Computed values

LDA run on wurtzite GaN containing 8.33 at.% antimony relative to total cations, 0 GPa, Ga44Sb4N48 quasirandom supercell, single configuration, one polar domain (remark: the same calculation in r2SCAN+rVV10 missed its lab check) finished: d33 = 0.4 pm/V, d31 = -0.1 pm/V, d15 = -3.4 pm/V, d33,f piezo coefficient of a clamped thin film (c-axis direction) = 0.32 pm/V